1. monoclinic zirconium dioxide (P2_1/c, #14), Te atom occupying an O lattice site (Te_O), charge -1, spin 1/2, on the O site with 3 Zr at a mean 2.09 Å, about C1 symmetry, nucleus: Zr with 6 O at 2.11 to 2.26 Å and 1 Te at 2.60 Å, with the most spin: HSE06 (remark: hardly checked against measurements for such a metal; much of the isotropic part may be the PAW potential's error; the isotropic part is numerically unsure by about 3 MHz; the orbital term is left out, and may be large; the isotropic part lacks core polarization) principal ⁹¹Zr hyperfine value (smallest in size) 40.1 MHz, principal ⁹¹Zr hyperfine value (middle in size) 54.0 MHz, principal ⁹¹Zr hyperfine value (largest in size) 81.2 MHz
2. HfZrO4 (HZO) (Pc, #7), vacancy-W pair (Va_Hf–W_Hf), polar orthorhombic phase, Hf and Zr in alternate (001) planes, charge -3, spin 1/2, about C1 symmetry, nucleus: Zr with 7 O at 2.03 to 2.26 Å, 3.42 Å from the atom with the most spin: HSE06 (remark: hardly checked against measurements for such a metal; the isotropic part is numerically unsure by about 3 MHz; the isotropic part lacks core polarization) principal ⁹¹Zr hyperfine value (smallest in size) -6.17 MHz, principal ⁹¹Zr hyperfine value (middle in size) -6.82 MHz, principal ⁹¹Zr hyperfine value (largest in size) -8.52 MHz